DFT results

formula, symmetry, case, theory, remark, result
a-In–Ga–Zn–O with cation ratio In:Ga:Zn = 1:4:1, -, "Ga atom (bonded to 4 O; 2.75 Å from the defect) at an O vacancy holding one H (charge +1; as H on metal; the missing O was bonded to 1 In, 1 Ga and 1 Zn; nearest metals Ga at 2.1 Å, Zn at 2.1 Å, In at 2.7 Å, Ga at 2.7 Å and Zn at 3.1 Å)", LAK on r²SCAN geometries, "such values missed their lab check; a learned potential made the glass; the sign means little, as η is near 1", ⁷¹Ga NMR quadrupolar coupling parameter C_Q 10.2 MHz
NaCl (common salt), "Fm-3m, #225", "tensile loading in the [110] direction, uniaxial stress state", r2SCAN meta-GGA, this method missed its lab check; in r2SCAN an instability sets in before the peak, tensile σ_ideal (first true-stress peak) 5.75 GPa; ideal strength to Young's modulus ratio 0.142
alpha-quartz GeO2, P3121, "F on O's site, net spin 0 μB at charge +1 and 1 μB at charge 0", DD-r²SCAN, one charge is never the lowest (negative U); one vibration describes it poorly; such values missed their lab check, "mean number of phonons emitted (Huang–Rhys factor) on relaxing in charge state +1 from the charge 0 geometry 90; effective phonon energy at charge +1, +1/0 configuration coordinate 28 meV; effective phonon energy at charge 0, +1/0 configuration coordinate 22 meV; emission FWHM at 0 K for hole capture in charge state 0 0.57 eV"
α-cristobalite SiO2(101) with 4.9 single silanols per nm², -, "band of the rock of CH3 bonded to Si (the highest in wavenumber of 3 such; 3 modes per cell) at the reacting site before the step O-SiMe3* + SiH(NMe2)3 → O-SiH(NMe2)2* + SiMe3(NMe2) (earlier: SiMe3(NMe2) binds at O-H and loses NMe2 as HNMe2), 1.6 nm² cell", GGA-PBEsol, "not checked against measurements; rough, from few k-points", IR intensity per cell summed over both in-plane directions 380 km/mol
WSi2 (tungsten silicide), "I4/mmm, #139", "Hf_W, element-rich limits at μ_i = μ_i(pure element) or where a vacancy formation energy reaches zero, other compounds neglected", optB86b-vdW on r²SCAN geometries, not checked against measurements; may not be converged with the cell's size, "solution energy of Hf under W-rich conditions, relative to bulk Hf 0.28 eV; solution energy of Hf under Si-rich conditions, relative to bulk Hf -0.64 eV"
HfO2 (hafnium(IV) oxide), "Pca21, #29", "Sc_Hf, spin-1/2 center with charge 0 and roughly C1 symmetry", HSE06 hybrid DFT, "a lower, rearranged state exists; the electron may be partly the host's own", total spin-up minus spin-down population of the Hf atoms -0.03 electrons; total spin-up minus spin-down population of the O atoms 1.04 electrons; total spin-up minus spin-down population of the Sc atoms -0.01 electrons
BH2 on (CH3)3CN-precovered Mo(321) (3.0 (CH3)3CN/nm²), -, A = 1.67 nm², r²SCAN+rVV10//rev-vdW-DF2, the same calculation in rev-vdW-DF2 missed its lab check on clean surfaces; the layer rearranges into a lower form than its reference; the search may have missed a lower arrangement of the layer; the clean surface's cell may differ in width, ΔE_ads relative to the clean surface (positive = weaker adsorption) -0.20 eV
cubic diamond (carbon), -, "As_C-C_i, lowest formation energy configuration for each q", DD-r²SCAN, -, "min eig(P_ij), elastic dipole tensor, q = -1, E_F − E_VBM = 0 (positive for expansion) 35.6 eV; intermediate principal value of the elastic dipole tensor (positive = expansive) for charge state -1, Fermi level at the VBM 46.2 eV; largest principal elastic dipole component, q = -1, Fermi level referenced to and set at the VBM (positive sign for lattice dilation) 104.0 eV"
a-In–Ga–Zn–O with cation ratio In:Ga:Zn = 4:2:3, -, "In atom (with a share of the trapped electrons; neighbours O at 2.15, 2.17, 2.18, 2.22 and 2.38 Å; nearest metal In at 3.16 Å; 1.99 Å from the defect) at an O vacancy holding one H (charge -1; as H on metal; the missing O was bonded to 3 In and 1 Zn; nearest metals In at 2.0 Å, In at 2.0 Å, Zn at 2.3 Å, In at 2.7 Å and Zn at 3.2 Å)", HSE06 ΔSCF on r²SCAN geometries, "not checked against measurements; a learned potential made the glass; it may ionize in a larger cell; metals trap two of the electrons, and in HSE06 such forms are almost never as stable as charge +1; without the cell's charged background, about 0.2 eV higher per unit of positive charge", indium 3d core-level binding energy minus its mean value in the film without defects -0.97 eV
amorphous In-Zn-O with In:Zn = 1:1, -, "Zn atom (bonded to 4 O at 1.93 to 2.08 Å), non-defective cell, melt-quench realization 6", r²SCAN with semicore states, such values missed their lab check; a learned potential made the glass, ⁶⁷Zn NMR quadrupolar coupling parameter C_Q -20.9 MHz
CoAl (cobalt monoaluminide), "Pm-3m, #221", "stretched along [111] with all other stress components relaxed to a constant 4 GPa hydrostatic pressure, stress and strain in excess of their hydrostatic values", r2SCAN meta-GGA, "run without spin, though a magnetic state lies lower at the highest stress", length of the most stretched Co–Al bond at 27.5% tensile strain 3.094 Å; length of the most stretched Co–Al bond at 30% tensile strain 3.154 Å; length of the most stretched Co–Al bond at 32.5% tensile strain 3.215 Å
HfO2/SiO2 on a (001)-oriented silicon substrate, -, O atom (bonded to 2 Si at 1.60 to 1.61 Å with an angle of 135°; 4.0 Å from the defect's centre; 2.3 Å into the amorphous SiO2 from the SiO2/HfO2 interface nearest the channel's lower face) at an O vacancy (charge 0; 2.5 Å into the amorphous SiO2 from the Si/SiO2 interface at the channel's lower face) in a stack, r²SCAN ΔSCF on HSE06 geometries, atoms' shifts narrowly missed their lab check; one small model of the interface; atoms move off their sites, defect-induced shift in the O 1s binding energy of the same atom 0.02 eV
zinc-blende cadmium(II) telluride, -, "F_Te-V_Cd, defect charge of -1", r2SCAN meta-GGA, "such values missed their lab check, which had only other elements", "Cd 3d core-electron binding energy shift ΔCEBE referenced to defect-free bulk (initial-state model, mean of 2 atoms at a distance of 2.9 Å from the defect centre) -0.40 eV; Te 3d E_B(defective) − E_B(pristine) in the initial-state picture for an atom 3.7 Å from the defect centre -0.75 eV; Te 3d core-electron binding energy shift ΔCEBE referenced to defect-free bulk (initial-state model, mean of 2 atoms at a distance of 3.9 Å from the defect centre) -0.73 eV; Cd 3d E_B(defective) − E_B(pristine) in the initial-state picture for an atom 3.9 Å from the defect centre 0.20 eV; initial-state Te 3d core-level binding energy shift relative to the pristine crystal, averaged over 2 atoms at 4.5 Å from the defect center (lower value of 2 inequivalent site types at that distance) -0.26 eV; Te 3d BE(defective) − BE(pristine), initial state only, 2-atom mean for the higher-valued of 2 kinds of site at 4.5 Å from the defect centre -0.18 eV"
α-aluminum(III) oxide, "R-3c, #167", "Ta_i, net magnetization 1 μB (q = +4), 0 μB (q = +3)", r2SCAN meta-GGA, "the same atoms are lower as another defect; an unsure charge correction; one vibration describes it poorly; such barriers missed their lab check, and real ones can be far lower", "E_b,n (classical, CC diagram, q = +4 before capture) 1.34 eV; E_b (Marcus), electron capture, q = +4 0.77 eV; E_b,p (classical, CC diagram, q = +3 before capture) 0.82 eV; Marcus barrier height for hole trapping at the defect with charge +3 0.13 eV"
bond scission of adsorbed CH3NH that gives CH3N* and H* on platinum (111), -, -, optB88-vdW//rev-vdW-DF2, the same calculation in rev-vdW-DF2 missed its lab check, "intrinsic activation energy of the surface step, from the adsorbed reactant 1.14 eV"
the reaction CH3CH2I* → C2H5* + I* on Ir(111) precovered with 11.6 F per nm², -, 1.03 nm² cell, harmonic transition-state theory on RPBE//rev-vdW-DF2, -, "decadic logarithm of the forward rate coefficient in s⁻¹ at 200 °C 7.6; decadic logarithm of the forward rate coefficient in s⁻¹ at 300 °C 8.7; decadic logarithm of the forward rate coefficient in s⁻¹ at 400 °C 9.4; lg(k_rev/s⁻¹) at 300 °C, site-normalised, unit coverages 4.4"
adsorbed palladium cluster of 6 atoms on single-layer MoSe2, -, "lowest-energy structure found, unreacted with the surface", rev-vdW-DF2, the same calculation in r2SCAN+rVV10 missed its lab check, "E_b/n relative to isolated adatoms (positive = attractive) 0.35 eV; ΔE for detaching one adatom to infinite separation on the surface 0.50 eV; formation energy per atom with respect to bulk metal 1.51 eV; per-atom atomisation energy of the adsorbed cluster into gas-phase atoms, leaving the clean slab 2.52 eV; energy to split into supported clusters of 4 and 2 atoms 0.93 eV; energy to split into supported clusters of 3 and 3 atoms 1.03 eV"
individual cobalt atom adsorbed on the (110) surface of copper under an equibiaxial compressive strain of 3%, -, -, RPBE, the same calculation in r2SCAN+rVV10 missed its lab check on metal adatoms, adsorption energy relative to the free atom (negative = bound) -2.986 eV
CHCCC adsorbed on Al/Ru-terminated RuAl(110), -, -, rev-vdW-DF2, this method missed its lab check, energy of formation from CH4(g) and H2(g) 5.51 eV
gas-phase dissociation Te(tBu)Cl → Te(tBu) + Cl, -, -, B2GP-PLYP-D3(BJ)//ωB97X-D3(BJ), not checked against measurements, BDE(0 K) 2.67 eV
amorphous Ga-Zn oxide (Ga:Zn = 1:5), -, "Zn atom (bonded to 4 O; 3.49 Å from the defect) at an O vacancy (charge +2; the missing O was bonded to 1 Ga and 2 Zn; nearest metals Zn at 1.8 Å, Zn at 1.8 Å, Ga at 2.9 Å, Zn at 3.1 Å and Zn at 3.5 Å)", HSE06 on r²SCAN geometries, such values missed their lab check; a learned potential made the glass, ⁶⁷Zn NMR quadrupolar coupling parameter C_Q 22.2 MHz
non-crystalline Ga2O3, -, "Ga atom (with a share of the trapped electrons; neighbours O at 1.88, 1.92 and 2.06 Å; nearest metal Ga at 2.54 Å; 1.38 Å from the defect) at an O vacancy holding one H (charge -1; as H on metal; the missing O was bonded to 3 Ga; nearest metals Ga at 1.4 Å, Ga at 1.5 Å, Ga at 2.6 Å, Ga at 2.8 Å and Ga at 3.4 Å)", r2SCAN meta-GGA, such values missed their lab check; a learned potential made the glass; the structure isn't a minimum in HSE06; metals trap two of the electrons, ⁷¹Ga NMR quadrupolar coupling parameter C_Q 27.8 MHz; η (EFG) 0.41
zinc-blende GaP, F-43m, "N on P's site next to interstitial H, charge 0, spin 1/2, about C3v symmetry, nucleus: P with 4 Ga at 2.36 Å, 4.32 Å from the atom with the most spin, mean of 3 alike", HSE06 hybrid DFT, -, spin density integrated over the atom's Voronoi cell -0.001 electrons; net p-electron spin within the atom's projector augmented-wave sphere -0.001 electrons
Si–O bond cleavage in water of the SiON model cluster Si(NH2)2(OH)–OSiH3 by OH⁻ accompanied by N(CH3)4⁺, -, "3 additional explicit water molecules, 1 M preassociated etchant, associative pathway", ωB97M-V/SMD//B3LYP-D4, this method missed its lab check, ΔE_elec of the reactant complex vs. separated reactants -77.4 kJ/mol; electronic energy of the Si–O bond-forming first transition state with respect to the separated reactants -22.7 kJ/mol; ΔE_elec of the intermediate (adduct) vs. separated reactants -76.4 kJ/mol; electronic energy of TS2 (Si-O bond cleavage) relative to the separated reactants -45.2 kJ/mol; E_el(product complex) − E_el(separated reactants) -82.4 kJ/mol